DFT results

- Cs2GeF2Cl4 in I4/mmm, +3% biaxial strain in the (001) plane: r2SCAN+D3(BJ)-ATM computed direct band gap 3.811 eV
- NaAg₃TiS₄ in #215: DFT (PBEsol) average electron effective mass 0.62 mₑ
- CrRh in #51: DFT (PBEsol) computed band gap 0.00 eV
- TaTiCN in #25: DFT (PBEsol) Poisson's ratio νH in the Hill approximation 0.290, polycrystalline longitudinal sound velocity 6.734 km/s, polycrystalline transverse sound velocity 3.663 km/s, elastic-constant Debye temperature TD 554.7 K
- AgIn₂Sb in #8: DFT (PBEsol) (remark: without LO-TO splitting) highest-frequency Γ mode without LO–TO splitting 131 cm^-1
- Sc₂RhAu in #123: r2SCAN-L formation energy from the elements -0.87 eV/atom
- NaBSiS₄ in #82: DFT (PBEsol) wavenumber of the lowest-lying optical phonon at the Brillouin zone centre (negative if imaginary) 92.06 cm^-1, mean high-frequency relative permittivity 5.090, Tr(κL)/3 at 300 K 2.301 W/mK, κL (⊥ c, 300 K) 2.592 W/mK, lattice thermal conductivity κL along c at 300 K 1.721 W/mK, directionally averaged lattice thermal conductivity at 300 K without isotope scattering 2.305 W/mK
- MoRuNi₂ in #139: r2SCAN meta-GGA basal-plane ρλ 5.784 10⁻¹⁶ Ω m², ρ × λ parallel to the c axis 6.027 10⁻¹⁶ Ω m²
- B1 MgTe, +1% biaxial strain in the (001) plane: GLLB-SC computed band gap 1.68 eV; vs experiment: unstrained MgTe (phase not stated): band gap 3.49 eV
- TiSiO₄ in #13: r2SCAN meta-GGA formation energy from the elements -3.05 eV/atom
- Al4PAs2Sb in R3m: mTASK orientationally averaged effective hole mass (harmonic average) 0.298 mₑ
- Fr₂MoOI₅ in #107, -3% uniaxial strain along [110]: r2SCAN meta-GGA (remark: not the ground state; without LO-TO splitting) highest-frequency Γ mode without LO–TO splitting 982 cm^-1